Calculated properties

DFT-LDA run on BeCd3O4 (space group I-42m) finished: E_form = -1.59 eV per atom
vdW-DF3-opt1 run on InGa (space group P-6m2) finished: average DOS within approximately ±0.2 eV of the Fermi level = 0.444 states/eV per atom, average band velocity magnitude at EF = 13.16 10⁵ m/s
PET-MAD-S 1.6 (machine-learned potential) run on tetragonal Al3GaAs2Sb2 (space group P-4m2) finished: polycrystalline shear modulus in the Voigt-Reuss-Hill approximation = 34.20 GPa, Young's modulus (Voigt–Reuss–Hill average) = 85.92 GPa, second-order elastic constant C11 = 109.9 GPa, second-order elastic constant C12 = 22.69 GPa, second-order elastic constant C13 = 43.70 GPa, second-order elastic constant C33 = 88.59 GPa
r2SCAN meta-GGA run on orthorhombic ordered InP0.75Sb0.25 (space group Amm2), -0.75% biaxial strain in the (100) plane (remark: without LO-TO splitting) finished: highest optical phonon frequency at Γ = 314 cm⁻¹
HSE06 hybrid DFT run on cubic Ag3Pt (space group Pm-3m), +2% biaxial strain in the (111) plane, other dimensions held finished: min. optical phonon freq. at Γ (imag. as negative) = 99.24 cm⁻¹
HSE06 hybrid DFT run on AgAl4 (space group C2/m), on the lattice of AgZn4 finished: theoretical E_gap = 0.00 eV
DFT-LDA run on Nb2PtAu (space group P4/mmm) (remark: without LO-TO splitting) finished: highest optical phonon frequency at Γ = 241 cm⁻¹
GGA-PBEsol run on rhombohedral SrZrO3 (strontium zirconate) (space group R3c) finished: min. optical phonon freq. at Γ (imag. as negative) = -44.39 cm⁻¹
HSE12 run on orthorhombic Al3AgTi2 (space group Cmmm) finished: average DOS within approximately ±0.2 eV of the Fermi level = 0.230 states/eV per atom, polycrystalline shear modulus in the Voigt-Reuss-Hill approximation = 77.41 GPa, Young's modulus (Voigt–Reuss–Hill average) = 190.9 GPa, Poisson's ratio (Voigt–Reuss–Hill average) = 0.233, polycrystalline P-wave velocity = 6.724 km/s, S-wave velocity of the polycrystalline material = 3.968 km/s
r²SCAN+D3(BJ) run on tetragonal Cu2CaSiS4 (space group I-42m) finished: cell volume per atom = 19.1 Å^3/atom
r²SCAN+D3(BJ) run on hexagonal Be2Na2SbAs (space group P-6m2), 1 + 1 superlattice finished: cell volume per atom = 20.3 Å^3/atom
GGA-PBEsol run on rhombohedral Cs3SbF6 (space group R3) finished: polycrystalline shear modulus in the Voigt-Reuss-Hill approximation = 6.52 GPa, Young's modulus (Voigt–Reuss–Hill average) = 17.65 GPa, second-order elastic constant C11 = 37.35 GPa, second-order elastic constant C12 = 24.23 GPa, second-order elastic constant C13 = 12.39 GPa, second-order elastic constant C33 = 21.89 GPa
GGA-PBEsol run on Sc5Co4Fe (space group P4/mmm) finished: net spin moment = 0.02 μ_B/atom
r2SCAN meta-GGA run on cubic MoTi (space group Fd-3m) finished: EPC constant λ = 1.159, electron mean free path at 300 K = 1.740 nm
r2SCAN meta-GGA run on monoclinic CuBO2 (space group C2/m) finished: E_form = -1.67 eV per atom
GGA-PBEsol run on rhombohedral AlGaIn2P4 (space group R3m) finished: cell volume per atom = 22.8 Å^3/atom
r2SCAN meta-GGA run on orthorhombic GaVO4 (gallium vanadate) (space group Cmcm) finished: cell volume per atom = 11.5 Å^3/atom
r2SCAN meta-GGA run on kesterite SnCu2BeS4 finished: maximum zone-centre vibrational frequency of the computational cell = 504.1 cm⁻¹
HSE06 hybrid DFT run on Cu3GeS4 (space group I-42m) finished: average DOS within approximately ±0.2 eV of the Fermi level = 0.524 states/eV per atom
RPA@r²SCAN run on tetragonal B2CS (space group I-42d) finished: E_form = -0.33 eV per atom
PET-OMAD-S (machine-learned potential) run on tetragonal In2ScBa (space group P4/mmm) (remark: without LO-TO splitting) finished: highest optical phonon frequency at Γ = 168 cm⁻¹
r2SCAN meta-GGA run on cubic NiTaSi (space group F-43m) finished: theoretical E_gap = 0.00 eV
HSE06 hybrid DFT run on rhombohedral Ga5N3As2 (space group R3m) finished: theoretical E_gap = 0.00 eV
r²SCAN+rVV10 run on K2CoF2Br2 (space group C2/m), +2% biaxial strain in the (001) plane (remark: doubtful: the cell isn't fully relaxed) finished: cell volume per atom = 22.2 Å^3/atom